[r2SCAN+rVV10] galena (PbS) (Fm-3m), Te on S's site: Bader charge of the Te atom (defect charge 0) = -0.76 e